Computed values

Task: estimate the r2SCAN result for Mo8N5 (Cmmm).
Answer: DOS within ~0.4 eV of E_F 0.459 states/eV per atom

Task: estimate the MACE-MPA-0 (machine-learned potential) result for PbGe2C (R3m).
Answer: isotropic shear modulus μ (Hill approximation) 23.41 GPa, VRH Young's modulus 61.57 GPa, single-crystal elastic constant C11 91.28 GPa, single-crystal elastic constant C12 43.64 GPa, single-crystal elastic constant C13 32.31 GPa and single-crystal elastic constant C33 99.57 GPa